DFT results

## H-free amorphous silicon oxycarbide (9% C) with one extra Ir atom, for q = +3, averaged over cells with only the lowest-energy site of each counted
r2SCAN meta-GGA results
remark: this method missed its lab check; the glass is a bond-switching model
distance from Ir to its nearest atom: 1.82 Å